Simulation summary

Ba$_2$Au (No. 164) was studied in HSE06, where its density of states within about 0.4 eV of the Fermi level equals 0.746 states/eV per atom.

SbTe (No. 139) was studied in HSE06, where its calculated band gap equals 0.00 eV.

infinite-layer SrCuO$_2$ (+0.8% (001) biaxial strain) was studied in HSE06, where its volume equals 13.4 Å³ per atom.

Within SCAN0, LuFCl$_2$ (No. 15) is found to have a calculated band gap of 7.53 eV.

BaAu3 (R-3m) was studied in HSE06 (remark: doubtful), where its mean Fermi velocity equals 8.490 10⁵ m/s.

Within LDA, Au$_2$Cd$_3$ (No. 166) is found to have a volume of 18.2 Å³ per atom.

Ag$_2$In$_2$Se$_3$S (No. 6) (ε_[010] = +1%, uniaxial) was studied in r²SCAN, where its density of states within about 0.2 eV of the Fermi level equals 0.039 states/eV per atom, its energy relative to the unstrained cell equals 0.308 meV/atom and its uniaxial stress, positive in tension equals 0.372 GPa.

Within HSE06, HgCd$_5$S$_2$Te$_4$ (No. 156) is found to have a calculated band gap of 0.78 eV.

Within PBEsol, In$_2$AlP$_2$N (No. 156) is found to have an energy of formation of -0.07 eV per atom.

Within PBEsol, TiCo$_2$In (No. 225) is found to have a lowest optical phonon at the zone centre (negative if imaginary) of 200.9 cm⁻¹.

Within LDA, Ti$_2$BTe (No. 166) is found to have a density of states within about 0.2 eV of the Fermi level of 0.650 states/eV per atom and a mean Fermi velocity of 3.352 10⁵ m/s.

NbTi$_3$Sb$_2$P$_2$ (No. 156) (ε_[0001] = -1.5%, uniaxial) was studied in r²SCAN, where its mean transverse strain equals 0.515 %.